Simulation summary

Q: What does r²SCAN+rVV10 give for MnSiO3 (Pmma) (remark: not the ground state)?
A: The lowest optical phonon frequency at Γ (imaginary shown as negative) is -68.81 cm^-1.

Q: What does HSE06+D3(BJ) give for NbOCl2Br (C2/m) (at 4 gigapascals)?
A: The lowest optical phonon frequency at Γ (imaginary shown as negative) is -99.02 cm^-1.

Task: estimate the PET-OMat-S (machine-learned potential) result for Cr2ZnB (P63/mmc).
Answer: lowest optical phonon frequency at Γ (imaginary shown as negative) 85.84 cm^-1

Task: estimate the r2SCAN meta-GGA result for YLuHgO2 (I4mm).
Answer: lowest optical phonon frequency at Γ (imaginary shown as negative) 63.73 cm^-1

Task: estimate the DFT (PBEsol) result for ZrPdSn (F-43m) (+2% biaxial strain in the (111) plane, other dimensions held).
Answer: lowest optical phonon frequency at Γ (imaginary shown as negative) 162.8 cm^-1

Q: What does r2SCAN meta-GGA give for Mg2AgInSe4 (I-42m) (under biaxial strain of +0.75% in the (100) plane)?
A: The lowest optical phonon frequency at Γ (imaginary shown as negative) is 46.61 cm^-1, the ⟨ε_∞⟩ is 5.596 and the direction-averaged n(0) is 2.365.

Task: estimate the SevenNet-0 (machine-learned potential) result for ordered In0.6Ga0.4As0.4Sb0.6 (R3m).
Answer: lowest optical phonon frequency at Γ (imaginary shown as negative) 25.86 cm^-1

Task: estimate the r2SCAN meta-GGA result for Cs5F4I (C2/m).
Answer: lowest optical phonon frequency at Γ (imaginary shown as negative) 27.34 cm^-1

Q: What does MACE-MPA-0 (machine-learned potential) give for YInO3 (P63/mmc) (in the unit cell of LaInO3)?
A: The lowest optical phonon frequency at Γ (imaginary shown as negative) is -106.0 cm^-1.

Q: What does r2SCAN meta-GGA give for LaO2 (C2/m)?
A: The lowest optical phonon frequency at Γ (imaginary shown as negative) is 101.2 cm^-1, the mean phonon thermal conductivity κ_ph at a temperature of 300 K is 8.813 W/m·K and the lattice thermal conductivity (κ_xx + κ_yy + κ_zz)/3 at 300 K with one isotope per element is 8.815 W/m·K.

Q: What does DFT (PBEsol) give for TlHF2 (R-3m) (-1% uniaxial strain parallel to [0001])?
A: The lowest optical phonon frequency at Γ (imaginary shown as negative) is 76.35 cm^-1, the ⟨ε_∞⟩ is 2.463, the direction-averaged n(0) is 1.569 and the double refraction (n_e − n_o) is -0.032.

Task: estimate the r2SCAN meta-GGA result for Rh3Pd3Zn3InGa2 (Cmm2) (at 8 gigapascals).
Answer: lowest optical phonon frequency at Γ (imaginary shown as negative) 67.42 cm^-1